DFT results

r2SCAN+rVV10 gives the (101) Se2O5 surface (P21/c, no. 14) a surface energy σ of 0.18 J m⁻².
r2SCAN+rVV10 predicts that the (10-10) surface of BaIn2As2 (P63/mmc) has a surface energy σ of 0.70 J m⁻².
DFT-r2SCAN predicts that the (01-13) Ag2RhIrS4 surface (P-3m1, no. 164) has a surface energy σ of 0.86 J m⁻².
DFT-r2SCAN gives the (010) Pb4Sn2TaAsO13 surface (Pmn21, no. 31) a surface energy σ of 0.74 J m⁻².
DFT-r2SCAN predicts that the (110) surface of WFe2Zn (Fm-3m) has a surface energy σ of 2.38 J m⁻².
r2SCAN+rVV10 predicts that the (0001) surface of K3C4S (P-3m1) has a surface energy σ of 0.16 J m⁻².
DFT-r2SCAN gives the (21-31) surface of BaMg3Zn2 (P6/mmm) (remark: perhaps lowered by a distortion) a surface energy σ of 0.72 J m⁻².
DFT-r2SCAN predicts that the (110) CdBeS2 surface (I-42d, no. 122) has a surface energy σ of 0.54 J m⁻².
DFT-r2SCAN predicts that the (100) ZnMnO2 surface (Pmn21, no. 31) has a surface energy σ of 1.11 J m⁻².
r2SCAN+rVV10 predicts that the (100) AgMn2InSe4 surface (I-4, no. 82) has a surface energy σ of 0.80 J m⁻².
DFT-r2SCAN predicts that the (111) surface of ErScNb2Ru4 (P4/mmm) has a surface energy σ of 2.43 J m⁻².
DFT-r2SCAN gives the (210) Nb2RhB2 surface (P4/mnc, no. 128) a surface energy σ of 2.77 J m⁻².
DFT-r2SCAN predicts that the (100) surface of CaGdTiNbO7 (Imma) has a surface energy σ of 1.21 J m⁻².
DFT-r2SCAN predicts that the (010) surface of ReRuOs (P21/m) has a surface energy σ of 3.02 J m⁻².
DFT-r2SCAN predicts that the (001) PrReOsSi2 surface (I-4m2, no. 119) has a surface energy σ of 1.53 J m⁻².
r2SCAN+rVV10 gives the (01-18) surface of Ga2S3 (R-3m) (remark: perhaps lowered by a distortion) a surface energy σ of 0.32 J m⁻².